{"formula": "O(2×1)/Mo(110) with threefold-hollow adsorption at θ_O = 0.5", "case": "surface Mo atom (bonded to O and 10 Mo, and to O of the adsorbate; 1.1 Å below the adsorbate-free surface's top heavy atom) beside intact adsorbed Mo(CO)6, coverage 0.89 per nm²", "xc": "r2SCAN+rVV10", "remark": "at best metastable, as a reacted form is lower", "bond length Mo-O [Å]": 2.05, "shortest bond length Mo-Mo [Å]": 2.61, "longest bond length Mo-Mo [Å]": 3.21, "bond length Mo-O (to the adsorbate) [Å]": 2.40}